Calculated properties

When an O atom (bonded to 1 In, 1 Ga and 2 Zn at 1.89 to 2.31 Å) in amorphous InGaZnO4 generated with a cooling rate of 270 K/ps (defect-free quenched configuration #7) is calculated with DFT (r2SCAN) (remark: such values missed their lab check; a learned potential made the glass), the C_Q (e²qQ/h) of ¹⁷O is -1.60 MHz and the quadrupolar asymmetry is 0.27.